First-principles data

At the r²SCAN with HSE06 band edges level, C on Ce's site in ceria (CeO2) in Fm-3m (remark: such peaks were too low in GaN) shows an emission maximum assuming radiative electron capture by a center of charge +1 of 1.94 eV.
According to DFT-r2SCAN, silicon displaced off-center from the tantalum lattice site in TaSi2 (tantalum silicide) in No. 180 has a relaxation volume V_rel calculated with a supercell of 243 lattice sites of 1.2 Å³, a separation between the defect atom and its nearest Si neighbour of 2.38 Å, an off-centre displacement of the Si defect atom from its site of 0.71 Å and a net atomic charge of the Si defect atom from Bader analysis of -0.11 e.
According to DFT-PBEsol, Au_6 cluster on uncovered β-Si3N4(0001) (adsorbed without reacting with the surface) (remark: the same calculation in r2SCAN+rVV10 missed its lab check; the surface is metastable, as it has a lower form; the flat form isn't level) has an energy of the heaped or upright form less the flat-lying form of -0.13 eV.
At the transition-state theory on rev-vdW-DF2//r²SCAN+rVV10 level, the reaction O-Hf(NEt2)3* → O-Hf(NHEt)(NEt2)2* + CH2=CH2 (alkene elimination; following O-H* + Hf(NEt2)4 → O-Hf(NEt2)3* + HNEt2; the grafted Hf is bonded to one O and one OH of the surface) on silanol-terminated SiO2(101) in the α-cristobalite structure, α_OH = 4.9 OH/nm² (single silanols only) (in-plane supercell area 1.63 nm²) (remark: not checked against measurements) shows a log₁₀ of the first-order rate constant for crossing the barrier from an intermediate, in s⁻¹, at 100 °C of -16.9, a log₁₀ of the first-order rate constant for crossing the barrier from an intermediate, in s⁻¹, at 200 °C of -10.5, a log₁₀ of the first-order rate constant for crossing the barrier from an intermediate, in s⁻¹, at 300 °C of -6.4 and a log₁₀ of the first-order rate constant for crossing the barrier from an intermediate, in s⁻¹, at 400 °C of -3.4.
At the RPBE on rescaled r²SCAN geometries level, an isolated 1.87 nm thick (110) slab of Ta in No. 229 (thickness of 8 atomic planes) (remark: this method missed its lab check on elements' work functions) shows a workfunction ϕ of 4.60 eV.
At the ωB97M-V//ωB97X-D3(BJ) level, gaseous Ga(acac) (name: (acetylacetonato)gallium) shows a contribution of gallium 4s atomic orbitals to the molecular orbital that loses an electron on vertical ionization of 57 %, a contribution of oxygen 2p atomic orbitals to the molecular orbital that loses an electron on vertical ionization of 18 %, a contribution of gallium 4p atomic orbitals to the molecular orbital that loses an electron on vertical ionization of 15 % and an RMS radius of the orbital vacated by vertical ionization of 1.8 Å.
According to r²SCAN+rVV10, the reaction O-H* + MoCp2H2 → O-MoH(C5H5)2* + H2 (MoCp2H2 = bis(cyclopentadienyl)dihydridomolybdenum) on OH-covered Cu2O(100) (5.6 bridging OH per nm²), a model for native Cu oxide (in-plane cell area 1.43 nm²) (remark: an unconfirmed saddle) has a lower bound on the magnitude of the imaginary vibrational frequency at the transition state of 468 cm-1.
At the rev-vdW-DF2 level, a 4-atom Ir cluster on monolayer WS2 (lowest form found, unreacted with the surface) (remark: the same calculation in r2SCAN+rVV10 missed its lab check) shows an island binding energy per atom with respect to well-separated adatoms (> 0 if bound) of 1.48 eV, a dissociation energy for loss of one atom as an isolated adatom of 2.47 eV, an energy per atom relative to the bulk metal of 3.15 eV and an E_bind per atom, free-atom reference (positive = stable) of 4.56 eV.
According to scalar-relativistic r²SCAN, an isolated system of one neutral nickel atom and one neutral molybdenum atom (spin-polarized (unrestricted), lowest state found) has a number of excess majority-spin electrons at a distance of 1.2 Å of 4, a number of excess majority-spin electrons at a distance of 1.3 Å of 4, a number of excess majority-spin electrons at a distance of 1.4 Å of 4, a number of excess majority-spin electrons at a distance of 1.5 Å of 4, a number of excess majority-spin electrons at a distance of 1.6 Å of 4 and a number of excess majority-spin electrons at a distance of 1.8 Å of 4.
At the PBE0-D3(BJ)//ωB97X-D3(BJ) level, the gas-phase dissociative ionization e⁻ + Ti(C5Me5)(OMe)3 → Ti(C5Me5)(OMe)2⁺ + OCH3 + 2 e⁻ (remark: not checked against measurements) shows a thermochemical onset at 0 K of 9.31 eV.
According to HSE06 on r²SCAN+rVV10 geometries, indium-doped wurtzite AlN (8.33% of cation sites) (film orientation (0001), -1% biaxial strain, single quasi-random Al44In4N48 supercell, lowest unconstrained path located for switching 48 formula units) has a theoretical band-gap energy (at the transition state) of 4.3 eV.
At the DFT-HSE06 level, a vacancy–F defect pair (VGa–FN) in GaN (gallium nitride) (total spin moment of 1 μB in the 0 charge state and 0 μB in the -1 charge state) shows a (0/−) thermodynamic transition level above the valence band edge of 1.53 eV and a (0/−) thermodynamic transition level below the conduction band edge of 1.69 eV.
According to CCSD(T)//ωB97X-D3(BJ), the gas-phase dissociative electron attachment e⁻ + In(OMe) → In⁻ + OCH3 (remark: not checked against measurements; an atom's spin-orbit lowering may be too small) has a thermochemical onset at 0 K of 3.17 eV.
According to harmonic transition-state theory on r²SCAN+rVV10//rev-vdW-DF2, the fragmentation of adsorbed Ti(CH3)Cl into TiCl and CH3 adspecies on Al-terminated Al3Ti(110) (remark: the same calculation in rev-vdW-DF2 missed its lab check on barriers) has a base-10 logarithm of the forward reaction rate constant in s⁻¹ at 200 °C of 5.0, a base-10 logarithm of the forward reaction rate constant in s⁻¹ at 300 °C of 6.6, a base-10 logarithm of the forward reaction rate constant in s⁻¹ at 400 °C of 7.6 and a common logarithm of the rate constant of the back reaction in s⁻¹ per site, at 300 °C and unit coverages of 8.9.
According to DFT-r2SCAN, ML SnSe (structure type: SnS) (subjected to -2% biaxial strain, after structural optimization of a polar input geometry) (remark: not checked against measurements) has an in-plane lattice constant along armchair of 4.516 Å, a zigzag lattice constant of 4.075 Å, a thickness from atomic positions (z_max − z_min) of 2.99 Å, a cation off-centering along the armchair direction of 0.376 Å, an in-plane component of the 2D polarization of 331 pC/m and an effective charge from the dipole moment per metal atom divided by its polar displacement of 5.1 e.
At the r²SCAN molecular dynamics level, one impact of a neutral 50 eV Ar atom on adsorbate-free Si0.5Ge0.5(100) with p(2×2) dimer buckling (incident at 75° from the normal, on a line that passes 1.98 Å from Ge at the top and 1.95 Å from Si 0.9 Å below the top, slab at 0 K, at the moment of the greatest force on the projectile) (remark: one trajectory, not a mean) shows a total force on the impinging particle of 9.3 eV/Å, a distance r from the incident particle to the nearest Ge atom of 2.06 Å, a depth of the incident particle beneath the highest host atom (negative when above) of -1.44 Å and a projectile KE of 45.46 eV.